Computed values

Task: estimate the r2SCAN meta-GGA result for TiAl (Cmmm) (on the lattice of MoAl).
Answer: frequency of the lowest Γ-point optical mode (negative values denote imaginary frequencies) 140.5 cm^-1

Task: estimate the DFT (PBEsol) result for Al2Ru (Fm-3m).
Answer: frequency of the lowest Γ-point optical mode (negative values denote imaginary frequencies) 263.3 cm^-1

Task: estimate the DFT (PBEsol) result for macedonite (lead titanate).
Answer: frequency of the lowest Γ-point optical mode (negative values denote imaginary frequencies) 89.31 cm^-1 and average ε_∞ 7.186
Experimentally, it has an electronic permittivity of 6.25.

Task: estimate the GFN1-xTB (tight binding) result for In5P4Sb (I-4).
Answer: frequency of the lowest Γ-point optical mode (negative values denote imaginary frequencies) 41.72 cm^-1

Task: estimate the rigid-ion Morse (force field) result for titanium orthosilicate (Cmmm).
Answer: frequency of the lowest Γ-point optical mode (negative values denote imaginary frequencies) 38.26 cm^-1

Task: estimate the PET-OMat-S (machine-learned potential) result for NiAl2O4 (Fd-3m).
Answer: frequency of the lowest Γ-point optical mode (negative values denote imaginary frequencies) 188.2 cm^-1

Task: estimate the DFT (PBE) result for CuPt-ordered In0.5Ga0.5As (R3m) (biaxially strained by +1% in the (0001) plane, cell otherwise fixed).
Answer: frequency of the lowest Γ-point optical mode (negative values denote imaginary frequencies) 49.73 cm^-1

Q: What does DFT (PBE) give for TiVSi2 (Pmmm)?
A: The frequency of the lowest Γ-point optical mode (negative values denote imaginary frequencies) is 65.32 cm^-1.

Q: What does PET-OMat-S (machine-learned potential) give for BaYSiH (P-6m2)?
A: The frequency of the lowest Γ-point optical mode (negative values denote imaginary frequencies) is 101.6 cm^-1.

Q: What does rev-vdW-DF2 give for sulfur (P3221) (biaxially strained by +1.5% in the (0001) plane, cell otherwise fixed)?
A: The frequency of the lowest Γ-point optical mode (negative values denote imaginary frequencies) is 18.36 cm^-1.

Q: What does DFT-LDA give for Ge2Y2Te5 (P-3m1)?
A: The frequency of the lowest Γ-point optical mode (negative values denote imaginary frequencies) is 29.31 cm^-1.

Q: What does MACE-MPA-0 (machine-learned potential) give for ordered Si0.5Sn0.5 (C2/c) ((001)-plane biaxial strain: -0.5%)?
A: The frequency of the lowest Γ-point optical mode (negative values denote imaginary frequencies) is 61.40 cm^-1.

Task: estimate the PBE+D3(BJ) result for ordered GaTe0.5Se0.5 (R3m) ((0001)-plane biaxial strain: -1%).
Answer: frequency of the lowest Γ-point optical mode (negative values denote imaginary frequencies) 49.28 cm^-1

Q: What does DFT (PBEsol) give for Ni4TiPbO8 (F-43m) (remark: not the ground state)?
A: The frequency of the lowest Γ-point optical mode (negative values denote imaginary frequencies) is 106.4 cm^-1.

Q: What does PET-OMat-S (machine-learned potential) give for In6AlP5As2 (R3m)?
A: The frequency of the lowest Γ-point optical mode (negative values denote imaginary frequencies) is 28.74 cm^-1.

Task: estimate the PET-OMat-S (machine-learned potential) result for VRuSi (P31m) (remark: doubtful).
Answer: frequency of the lowest Γ-point optical mode (negative values denote imaginary frequencies) 49.39 cm^-1

Task: estimate the DFT (PBEsol) result for MgTe3 (P-421m) ((001)-plane biaxial strain: -1%).
Answer: frequency of the lowest Γ-point optical mode (negative values denote imaginary frequencies) 30.81 cm^-1

Task: estimate the DFT (PBEsol) result for KO3Br (R3m).
Answer: frequency of the lowest Γ-point optical mode (negative values denote imaginary frequencies) 99.94 cm^-1

Task: estimate the PET-MAD-S 1.6 (machine-learned potential) result for PbMg4S5 (I4/mmm).
Answer: frequency of the lowest Γ-point optical mode (negative values denote imaginary frequencies) 57.53 cm^-1

Task: estimate the PET-OMat-S+D3(BJ) (machine-learned potential) result for ordered Hg0.5Zn0.5Te (P-4m2) (uniaxial strain ∥ [110]: -2.25%, transverse dimensions constant).
Answer: frequency of the lowest Γ-point optical mode (negative values denote imaginary frequencies) 24.53 cm^-1

Q: What does DFT (PBEsol) give for Ga2Al2P3As (Amm2) (strained +5.4% in shear between [001] and [010])?
A: The frequency of the lowest Γ-point optical mode (negative values denote imaginary frequencies) is 65.75 cm^-1.

Task: estimate the SevenNet-l3i5 (machine-learned potential) result for Mg3CdZn4O8 (Pm).
Answer: frequency of the lowest Γ-point optical mode (negative values denote imaginary frequencies) 56.28 cm^-1

Q: What does DFT (PBE) give for NaCl-type gadolinium nitride ((110)-plane biaxial strain: -0.5%)?
A: The frequency of the lowest Γ-point optical mode (negative values denote imaginary frequencies) is 122.7 cm^-1.

Q: What does PET-OMat-S (machine-learned potential) give for Mn3Co3Ni2N2 (P4mm)?
A: The frequency of the lowest Γ-point optical mode (negative values denote imaginary frequencies) is 98.28 cm^-1.

Q: What does PET-MAD-S 1.6 (machine-learned potential) give for anatase TiO2 (I41/amd)?
A: The frequency of the lowest Γ-point optical mode (negative values denote imaginary frequencies) is 119.2 cm^-1.

Q: What does r2SCAN meta-GGA give for B1 lithium chloride (+1% [111] uniaxial strain) (remark: doubtful)?
A: The frequency of the lowest Γ-point optical mode (negative values denote imaginary frequencies) is 191.4 cm^-1.

Task: estimate the PBE+D3(BJ) result for WMoSSe3 (Cm).
Answer: frequency of the lowest Γ-point optical mode (negative values denote imaginary frequencies) 107.3 cm^-1, average ε_∞ 13.58 and mean long-wavelength refractive index 3.685

Task: estimate the DFT (PBEsol) result for half-Heusler ScPtSb.
Answer: frequency of the lowest Γ-point optical mode (negative values denote imaginary frequencies) 158.3 cm^-1

Task: estimate the DFT-LDA result for magnesium germanium nitride (P3m1) (remark: doubtful).
Answer: frequency of the lowest Γ-point optical mode (negative values denote imaginary frequencies) 163.8 cm^-1

Task: estimate the PET-OMat-S (machine-learned potential) result for In5PAs2Sb2 (Cm).
Answer: frequency of the lowest Γ-point optical mode (negative values denote imaginary frequencies) 37.25 cm^-1

Q: What does MACE-MPA-0 (machine-learned potential) give for Al4Ge (R-3m)?
A: The frequency of the lowest Γ-point optical mode (negative values denote imaginary frequencies) is -42.89 cm^-1.

Q: What does MACE-MPA-0+D3(BJ) (machine-learned potential) give for wurtzite CdS (P63mc) (+3% uniaxial strain along [11-20])?
A: The frequency of the lowest Γ-point optical mode (negative values denote imaginary frequencies) is 36.97 cm^-1.